{"compound": "rhombohedral Pb3Mg2", "space_group": "R-3m, #166", "system": "[0001], [11-20] shear strain component = +1.2%", "method": "DFT (r2SCAN)", "remark": "without LO-TO splitting", "maximum zone-center phonon frequency (no LO-TO splitting) [1/cm]": 204}
{"compound": "rhombohedral Pd3SeS5", "space_group": "R3, #146", "method": "r2SCAN+D3(BJ)", "remark": "without LO-TO splitting", "maximum zone-center phonon frequency (no LO-TO splitting) [1/cm]": 317}
{"compound": "rhombohedral InLuSe2", "space_group": "R3m, #160", "method": "hybrid DFT (HSE06)", "remark": "without LO-TO splitting", "maximum zone-center phonon frequency (no LO-TO splitting) [1/cm]": 166}
{"compound": "trigonal Rh9V2Hf", "space_group": "P-3m1, #164", "method": "DFT (r2SCAN)", "remark": "without LO-TO splitting", "maximum zone-center phonon frequency (no LO-TO splitting) [1/cm]": 267}